## Hf₁₅NbC₈N₈ (P1), (001)-oriented surface
r2SCAN results
γ_surf: 2.47 J/m^2

## CaYIr4 (F-43m), (211) surface
r2SCAN results
γ_surf: 2.08 J/m^2

## Nd₂Co₁₃Ru₄ intermetallic (R3m), (112̄0)-oriented surface
r2SCAN results
γ_surf: 2.06 J/m^2

## LaNi₂Si (lanthanum nickel silicide) (Cmcm), (131)-oriented surface, spin-unpolarized
r2SCAN results
γ_surf: 1.26 J/m^2

## Nd₂Co₂Ga intermetallic (Immm), (013)-oriented surface
r2SCAN results
γ_surf: 1.10 J/m^2

## LaTaN₃ (lanthanum tantalum nitride) (Imma), (100)-oriented surface
r2SCAN results
γ_surf: 0.33 J/m^2

## Dy₂MgSi₂ (dysprosium magnesium silicide) (P4/mbm), (310)-oriented surface
r2SCAN results
γ_surf: 1.44 J/m^2

## YHf₃Ir₂ intermetallic (Pmc2₁), (010)-oriented surface
r2SCAN results
γ_surf: 1.47 J/m^2

## Sc₃V₂Si₃ (scandium vanadium silicide) (P6₃/mcm), (101̄2)-oriented surface
r2SCAN results
γ_surf: 1.76 J/m^2

## Sc8Ti9PtB36 (R-3m), (01-15) surface
r2SCAN results
γ_surf: 3.09 J/m^2

## PrRhIn intermetallic (P6̄2m), (101̄1)-oriented surface
r2SCAN results
γ_surf: 1.18 J/m^2

## ZnTiN2 (Pna21), (320) surface
r2SCAN+rVV10 results
remark: may be polar
γ_surf: 2.10 J/m^2